DFT results

When the complex formed by substitutional B on the Al site and substitutional O on the N site (BAl–ON) in AlN (charge 0, spin 1/2, about Cs symmetry, nucleus: Al with 4 N at 1.87 to 1.90 Å, 4.82 Å from the atom with the most spin, mean of 2 alike) is calculated with DD-PBE0 on HSE06 geometries, the ²⁷Al quadrupolar coupling constant is 2.26 MHz and the net unpaired spin inside the atomic Voronoi polyhedron is 0.005 electrons.